hydroxylated anatase TiO2(001) surface (4.7 terminal OH/nm²), surface Ti atom (bonded to 5 O, and to O of the adsorbate; 1.5 Å below the adsorbate-free surface's top heavy atom) beside adsorbed atomic O, θ = 0.78 nm⁻² | PBEsol ΔSCF on r2SCAN+rVV10 geometries (remark: the real surface's full reconstruction is left out; a bond of the surface opens; less sure for a transition metal in a compound) | titanium 2p3/2 core-electron binding energy shift (ΔCEBE) from the same level in the substrate: -0.31 eV
clean (100)-oriented TiN surface, Ti atom (in Cl2Ti; bonded to 2 Cl, and to N of the surface) of the adsorbed product of the step TiCl3* → TiCl2* + Cl* (earlier: TiCl4 dissociates at its bond to Cl), θ = 0.86 nm⁻² | RPBE ΔSCF on r2SCAN+rVV10 geometries (remark: its lab check passed, but had no case like this; the product may have lower forms; less sure for a transition metal in a compound) | titanium 2p3/2 core-electron binding energy shift (ΔCEBE) from the same level in the substrate: -0.53 eV